First-principles data

Q: What does revM06 give for the point defect Se$_{\mathrm{Cd}}$ in stannite Cu$_2$CdSnS$_4$ in I-42m, No. 121 (substituted fraction x = 1/4)?
A: The calculated widest gap in the density of states around E$_F$ is 2.883 eV and the calculated energy separation between the highest filled and lowest empty states is 2.883 eV.
As measured, undoped Cu2CdSnS4 (tetragonal, I-42m) has a band gap of 1.39 eV.